Calculated properties

* 4H-SiC(000-1) with one H on each top C atom, etch step (*Si)3CH + I(g) → (*Si)3C• + HI(g) (I• taking H), 0.98 nm² cell: rev-vdW-DF2//r2SCAN+rVV10 (remark: r2SCAN+rVV10 missed its lab check on barriers; no saddle was found; on the hexagonally stacked one of this polytype's two terraces; semilocal DFT tends to lower or remove radicals' barriers; the gas has taken charge in one state, which semilocal DFT tends to put too low) activation barrier (from the adsorbed state) 1.77 eV
* rutile SnO2, substitutional mercury impurity at the tin site (Hg_Sn), net spin 2 μB at charge 0 and 1 μB at charge -1: HISS (remark: from an extrapolated curve; such barriers missed their lab check, and real ones can be far lower) classical capture barrier from the configuration-coordinate curves (electron capture at charge 0) 0.47 eV